compound, symmetry, case, method, remark, result, lab value
La2PdCu3, Pmm2, -, r²SCAN, -, cell volume per atom 21.1 Å³ per atom, -
ScGaAlN3, I4mm, at p = 7.5 GPa, r²SCAN, -, volumetric strain -3.035 %, -
Ti3Ru4Al, Pmmm, -, PBEsol, -, electron-phonon mass enhancement parameter λ 0.133; electron mean free path λ (300 K) 23.27 nm, -
Li2CaSi, F-43m, -, PET-OMat-S (machine-learned potential), -, cell volume per atom 19.9 Å³ per atom, -
MgZn2O3, P3m1, -, LDA, -, cell volume per atom 11.3 Å³ per atom, -
1T-HfSe2, P-3m1, -1% strain applied along the [11-20] axis, HSE06+D3(BJ), -, calculated bandgap 1.03 eV, HfSe2 (P-3m1): band gap 1.13 eV (n-type)
Pd3Pt3Ag2, C2/m, -, r²SCAN, doubtful, "energy of mixing ΔE_mix (reference states: Pd3Ag and Pt3Ag, both in space group Cmmm) -9.453 meV atom⁻¹", -
CaO2, C2/c, under biaxial strain of -4.5% in the (001) plane, HSE06, -, calculated bandgap 5.21 eV, -
TaVSn2, I4mm, at p = 2 GPa, HSE06, -, average DOS within approximately ±0.2 eV of the Fermi level 0.640 states/eV per atom; avg. Fermi velocity vF 3.247 10⁵ m/s, -
Ga3Al2P2Bi3, R3m, -, r²SCAN, -, average DOS within approximately ±0.2 eV of the Fermi level 0.063 states/eV per atom, -
HgZn4Se4Te, Imm2, -, r²SCAN, -, "softest optical mode frequency at q = 0 (negative if unstable) 19.37 cm⁻¹; average κL at 300 K 2.094 W/mK; mean phonon thermal conductivity κph at 300 K, excluding phonon-isotope scattering 2.152 W/mK", -
CdAlB4, P6/mmm, -, TM, -, calculated bandgap 0.00 eV, -